HSE06 hybrid DFT gives the (101) facet of Cu3Ag7 (P4/mmm, #123) (thickness t = 8.5 Å) a density of states within about 0.2 eV of the Fermi energy of 0.260 states/eV per atom.
r2SCAN meta-GGA gives the (100) facet of Zn6Ir3Mg2 (C2/m, #12) (thickness t = 8.6 Å) a vacuum work function of 4.0 eV.
TM gives the (001) facet of NiIrSi (P4/nmm, #129) (thickness t = 11.9 Å) (remark: doubtful: the cell isn't fully relaxed) a density of states within about 0.2 eV of the Fermi energy of 0.874 states/eV per atom.
DFT (PBEsol) gives the (001) facet of YAsTe (Pnma, #62) (thickness t = 8.0 Å) a surface energy of 0.9 J m-2.
HSE06 hybrid DFT predicts that Al3GaP2As2 (Amm2, #38) has a length of lattice vector a of 3.939 Å, a cell parameter along the b axis of 7.876 Å, a c lattice constant of 11.14 Å, a density of 3.483 g/cc, a mean nearest-neighbour (NN) spacing of 2.398 Å and a mean interatomic distance between gallium and its 4 nearest neighbouring atoms of 2.416 Å.
r2SCAN+SOC gives the (010) surface of Sr6SeTe5 (C2/m) (13.9 Å film) (remark: doubtful: it includes the strain energy of another functional's geometry) a surface energy of 0.6 J m-2.
DFT-LDA predicts that In substituting for Si (site 3 of 3) in NbSi7C8 (P-4m2) (1 in 14) has a density of states within about 0.4 eV of the Fermi energy of 0.206 states/eV per atom.
DFT (PBEsol) gives GaIn2Sc2N5 (Immm, #71) (remark: doubtful) a hole effective mass (harmonic mean over directions) of 0.476 m_e.
HSE06 hybrid DFT gives CuPt3Sc3Ge2 (P-62m, #189) a density of states within about 0.2 eV of the Fermi energy of 0.358 states/eV per atom.
r2SCAN meta-GGA gives the (100) surface of Cd2SeTe (P4/nmm) (6.2 Å film) a vacuum work function of 4.9 eV.
HSE06 hybrid DFT gives a K substitutional on Ba (site 2 of 2) in TaCoBa4O8 (Cmmm, #65) (1 out of 12) (remark: doubtful: the run may have ended in a false, metastable or unconverged electronic or spin state) a total spin moment ms of the cell of 9 Bohr magnetons and a largest atomic spin magnetic moment of 3.118 Bohr magnetons.
DFT (PBEsol) gives PuLa2B6C3 (R-3m, #166) (remark: not the ground state) a density of states within about 0.4 eV of the Fermi energy of 0.644 states/eV per atom, a spin polarisation near the Fermi level of 58.00 %, a maximum phonon frequency at Γ (simulation cell) of 1387 1/cm and a largest atomic spin magnetic moment of 4.528 Bohr magnetons.
r2SCAN meta-GGA gives Rh8CoNi (P2/m) (remark: doubtful) a volume per atom of 13 Å³/atom.
HSE06 hybrid DFT gives a Ni substitutional on Co in CoRuCaSi2 (I-4m2, #119) (1 out of 5) (remark: doubtful: it includes the strain energy of another functional's geometry) a substitution energy E_sub of -0.8 eV.
HSE06 hybrid DFT gives the (001) facet of VZnO3 (Pnma, #62) (thickness t = 7.5 Å) (remark: doubtful) a CBM depth below vacuum of 5.3 eV.
r2SCAN meta-GGA predicts that the (100) surface of MoRuGe4 (P21/m) (6.3 Å film) has a surface energy of 1.4 J m-2.